Computed values

We ran r2SCAN meta-GGA on SrMgAg2Zn [C2] and found that its D(E) averaged from about 0.4 eV below to about 0.4 eV above EF is 0.464 states/eV per atom.
We ran r2SCAN+SOC on a Ca substitutional on Sr (CaSr) in Ba3Sr2Sb3 [P63/mcm] (1 in 12) and found that its D(E) averaged from about 0.4 eV below to about 0.4 eV above EF is 0.379 states/eV per atom.
We ran HISS on a neutral Ar interstitial in CaPt3B [P-31m] (30-atom cell) and found that its D(E) averaged from about 0.4 eV below to about 0.4 eV above EF is 0.209 states/eV per atom.
When CdPb3S4 [Pm-3m] is calculated with SCAN+rVV10, the D(E) averaged from about 0.4 eV below to about 0.4 eV above EF is 0.088 states/eV per atom.
When a La substitutional on Ba (LaBa) in Ba2Ti5O9 [P4/mmm] (1 in 4) is calculated with MS0, the D(E) averaged from about 0.4 eV below to about 0.4 eV above EF is 0.291 states/eV per atom.
When neutral Ti on the Zn site (TiZn) in Ti2Rh9Zn [P4/mmm] (48-atom cell) is calculated with DFT (PBEsol), the D(E) averaged from about 0.4 eV below to about 0.4 eV above EF is 0.898 states/eV per atom.
When Ge2TeSe2S4 [C2/m] is calculated with vdW-DF3-opt2, the D(E) averaged from about 0.4 eV below to about 0.4 eV above EF is 0.151 states/eV per atom.
We ran r2SCAN meta-GGA on a Pt substitutional on Pd (PtPd) (next to 6 Cu and 8 Pd) in Pd7Cu4Ga [P-3m1] (1 in 21) (remark: doubtful: the average over energy may be far from the value at the Fermi level itself, and can even change the other way) and found that its D(E) averaged from about 0.4 eV below to about 0.4 eV above EF is 0.592 states/eV per atom.
When a Ta substitutional on vanadium (Ta_{V}) (next to 12 Co) in V3Co7 [C2/m] (1 in 9) is calculated with HSE06 hybrid DFT, the D(E) averaged from about 0.4 eV below to about 0.4 eV above EF is 0.413 states/eV per atom.
We ran DFT-LDA on a neutral vacant La site (VLa) (next to 1 As, 2 S and 3 Te) in La8AsTe4S3 [R-3m] (32-atom cell) and found that its D(E) averaged from about 0.4 eV below to about 0.4 eV above EF is 0.409 states/eV per atom.
When a Bi substitutional on Se (BiSe) in AgInSe2 (silver indium diselenide) [R-3m] (3.85% Bi) is calculated with r2SCAN meta-GGA, the D(E) averaged from about 0.4 eV below to about 0.4 eV above EF is 0.271 states/eV per atom.
We ran DFT (PBEsol) on ordered ScTe0.5Se0.5 [P-6m2] and found that its D(E) averaged from about 0.4 eV below to about 0.4 eV above EF is 0.733 states/eV per atom.
When Hf2Ti4In2C [I4/mmm] is calculated with r2SCAN+SOC, the D(E) averaged from about 0.4 eV below to about 0.4 eV above EF is 0.915 states/eV per atom.
When Mo3PtS4Te4 [R3m] is calculated with DFT-LDA, the D(E) averaged from about 0.4 eV below to about 0.4 eV above EF is 0.371 states/eV per atom.
We ran MVS on MgHf2C [R-3m] and found that its D(E) averaged from about 0.4 eV below to about 0.4 eV above EF is 0.371 states/eV per atom.
We ran r2SCAN meta-GGA on a neutral vacant C site (VC) in Ti2TaC2N [P-3m1] (24-atom cell) and found that its D(E) averaged from about 0.4 eV below to about 0.4 eV above EF is 0.338 states/eV per atom.
When a neutral N vacancy (next to 6 W) in W3Cr2N5 [P-6m2] (40-atom cell) is calculated with HSE06 hybrid DFT, the D(E) averaged from about 0.4 eV below to about 0.4 eV above EF is 0.400 states/eV per atom.
We ran HISS on HfTiZr8In2 [C2/m] and found that its D(E) averaged from about 0.4 eV below to about 0.4 eV above EF is 0.816 states/eV per atom and its ΔE_mix vs. Cmmm HfZr4In and Cmmm TiZr4In is 2.951 meV atom⁻¹.
We ran r2SCAN+SOC on a Na substitutional on Ca (NaCa) in Ca3AlO [Pm-3m] (1 in 24) and found that its D(E) averaged from about 0.4 eV below to about 0.4 eV above EF is 0.518 states/eV per atom.
When TiNbCAs [P-3m1] is calculated with r2SCAN+SOC, the D(E) averaged from about 0.4 eV below to about 0.4 eV above EF is 0.272 states/eV per atom.
When neutral P on the Ni site (PNi) in NiSiP2 [P-4m2] (32-atom cell) is calculated with HSE06 hybrid DFT, the D(E) averaged from about 0.4 eV below to about 0.4 eV above EF is 0.210 states/eV per atom.
We ran HISS on Nb3Si2 [P4/mbm] and found that its D(E) averaged from about 0.4 eV below to about 0.4 eV above EF is 0.404 states/eV per atom.
We ran DFT (PBEsol) on Sc substituting for Zr in HfZrTi2Si8 [Pmm2] (1 in 4) and found that its D(E) averaged from about 0.4 eV below to about 0.4 eV above EF is 0.251 states/eV per atom.
When a neutral vacant Ag site (VAg) (site 2 of 4) in Sr3MgAg8 [Cm] (36-atom cell) is calculated with DFT (PBEsol), the D(E) averaged from about 0.4 eV below to about 0.4 eV above EF is 0.498 states/eV per atom.
When TiS (titanium(II) sulfide) [P63/mmc] is calculated with GFN1-xTB (tight binding), the D(E) averaged from about 0.4 eV below to about 0.4 eV above EF is 3.248 states/eV per atom.
When a Zn substitutional on Sn (ZnSn) in Rh3Sn [Pm-3m] (11.1% Zn) is calculated with HSE06 hybrid DFT, the D(E) averaged from about 0.4 eV below to about 0.4 eV above EF is 0.577 states/eV per atom.
When Heusler Rh2CuSn [Fm-3m] is calculated with SG4, the D(E) averaged from about 0.4 eV below to about 0.4 eV above EF is 0.488 states/eV per atom.
When a neutral vacant O site (VO) in Lu5Ge3O [P63/mcm] (36-atom cell) is calculated with DFT (PBEsol), the D(E) averaged from about 0.4 eV below to about 0.4 eV above EF is 0.377 states/eV per atom.
We ran r2SCAN meta-GGA on Nb5Te4 [I4/m] and found that its D(E) averaged from about 0.4 eV below to about 0.4 eV above EF is 0.601 states/eV per atom, its arithmetic mean of the Voigt and Reuss shear moduli is 42.90 GPa, its modulus of elasticity (Hill average) is 110.2 GPa, its elastic stiffness c11 is 135.6 GPa, its elastic stiffness c12 is 86.08 GPa and its elastic stiffness c13 is 59.49 GPa.
When Zr substituting for Al in θ-Al2Cu [I4/mcm] (25% Zr) is calculated with MGGAC, the D(E) averaged from about 0.4 eV below to about 0.4 eV above EF is 0.436 states/eV per atom.
When Ru7Co3 [P-6m2] is calculated with HSE06 hybrid DFT, the D(E) averaged from about 0.4 eV below to about 0.4 eV above EF is 0.636 states/eV per atom, the electron spin polarization in an energy window around EF is -1.20 % and the maximum atom-resolved spin moment is 2.276 Bohr magnetons.
When Ba2Cu6P3 [P-62m] is calculated with r2SCAN meta-GGA, the D(E) averaged from about 0.4 eV below to about 0.4 eV above EF is 0.224 states/eV per atom.